Calculated properties

With DFT (PBEsol), we obtain for Sn substituting for Ga in Sc2GaAl2N5 in R-3m (1 in 4) a substitution energy of 1.88 eV. Calculations on the neutral C interstitial (C_i) in Ti2ZnAl in No. 123 (32-atom cell, from the pure elements) with SevenNet-l3i5 (machine-learned potential) yield a defect formation energy of -0.51 eV. With DFT (r2SCAN), we obtain for a Ni-on-Fe substitution (Ni_Fe) in FePt2Cu in No. 47 (1 in 8) (remark: doubtful) a substitution energy of 0.51 eV. Calculations on Gd2CuPtAl8Ge4 in No. 12 with MACE-MPA-0 (machine-learned potential) yield an energy of formation of -0.50 eV/atom. Calculations on a Pd-on-Ti substitution (Pd_Ti) in TiAu4 in No. 12 (1 in 6) with hybrid DFT (HSE06) yield a substitution energy of 0.96 eV. Calculations on NbV2Ru6Zn3 in No. 71 with DFT (r2SCAN) yield a volume of 13.7 Å³/atom. Calculations on the neutral O interstitial (O_i) in Ga5AlAs5Sb in No. 6 (24-atom cell) with DFT (LDA) yield a theoretical gap between filled and empty levels of 0.133 eV. Calculations on a Sr3PdP4(100) slab in No. 71 (11.5 Å film) with DFT (r2SCAN) yield a mean distance to the nearest neighbour of 2.557 Å, a distance between the film's outermost nuclei of 9.381 Å and a shortest distance between two atoms of 2.146 Å. With DFT (r2SCAN), we obtain for a neutral Cu-on-Pd antisite (Cu_Pd) in ZrTiPd2Cu2Al2 in No. 115 (32-atom cell) a density of states within about 0.4 eV of the Fermi level of 0.394 states/eV per atom. Calculations on ordered KTe0.5Se1.5 in No. 14 with DFT (r2SCAN) yield an energy of formation of -0.85 eV/atom. Calculations on a (10-10) film of La3In2Ge (about 9 Å thick (on the ordered crystal's own axes), with Al for the outermost In) with DFT (PBEsol) yield a work function of 2.97 eV. Calculations on a Ca3LaGe2(110) slab in No. 26 (4.2 Å film) with DFT (r2SCAN) yield a surface energy of 0.70 J/m2. With PBEsol+DMFT, we obtain for a FeCoPt(11-20) slab in No. 187 (8.2 Å film) a largest lasting moment of a d shell in the paramagnet of 2.796 μB and a largest instantaneous moment of a d shell of 2.938 μB. Calculations on Zr6MnSnPb in No. 174 with DFT (r2SCAN) yield a density of states within about 0.4 eV of the Fermi level of 0.978 states/eV per atom and an energy of mixing from Zr6MnSn2 and Zr6MnPb2 in the P-62m structure of -0.374 meV/atom. With PET-OMat-S (machine-learned potential), we obtain for a RhNiSi4(11-20) slab in No. 166 (3.9 Å film) a surface energy of 1.22 J/m2. With DFT (r2SCAN), we obtain for Mg2MnPd3 in No. 164 (remark: not the ground state) an energy of formation of -0.64 eV/atom. With hybrid DFT (HSE06), we obtain for the (100) surface of TaFeSi in Pnma (9.2 Å film) (remark: doubtful: it includes the strain energy of another functional's geometry) a surface energy of 2.07 J/m2. Calculations on Ba5O4 in No. 87 with MACE-MPA-0 (machine-learned potential) yield a lowest optical phonon at the zone centre (negative if imaginary) of -50.78 cm⁻¹. With hybrid DFT (HSE06), we obtain for a Mg4ScZn5(110) slab in No. 123 (9.2 Å film) a work function of 3.76 eV. With DFT (LDA), we obtain for a neutral Zr-on-Hf antisite (Zr_Hf) in HfZr2S4Se2 in No. 164 (63-atom cell) a theoretical widest gap near the Fermi level of 0.448 eV and a theoretical gap between filled and empty levels of 0.448 eV. With DFT (r2SCAN), we obtain for a Co-on-Ni substitution (Co_Ni) (site 1 of 3) in Mg2CeNi9 in No. 166 (1 in 36) a density of states within about 0.4 eV of the Fermi level of 0.962 states/eV per atom, a spin polarisation near the Fermi level of -46.60 % and a largest spin moment on one atom of 1.835 μB. With HISS, we obtain for Zr2AgAl2 in No. 127 a density of states within about 0.2 eV of the Fermi level of 0.292 states/eV per atom. With r2SCAN+SOC, we obtain for Sc2TaRh9 in P4/mmm a density of states within about 0.4 eV of the Fermi level of 0.839 states/eV per atom. With r2SCAN+rVV10, we obtain for RhNi3Si2 in No. 26 a density of states within about 0.4 eV of the Fermi level of 0.298 states/eV per atom.